First-principles data

When the Cl_O defect in O2 Zr1 in Pca21 (substitutional site 4a, first coordination shell 3 × Zr and 1 × O, average site-to-neighbour distance 2.23 Å) is calculated with DFT-HSE06, the r_min(Cl–Zr), charge state q = +1 is 2.39 Å, the Cl off-site displacement, q = +1 is 0.29 Å, the r_min(Cl–Zr), charge state q = 0 is 2.40 Å, the Cl off-site displacement, q = 0 is 0.26 Å, the r_min(Cl–Zr), charge state q = -1 is 2.42 Å and the Cl off-site displacement, q = -1 is 0.27 Å.